Computed values

1. Ba₂RuAgC (P4/mmm): HSE06 (remark: doubtful: it includes the strain energy of another functional's geometry) formation energy 0.12 eV/atom
2. Ti2TaNb3 (P3m1): TASK electronic DOS in a window of about ±0.2 eV centered on the Fermi energy 1.230 states/eV per atom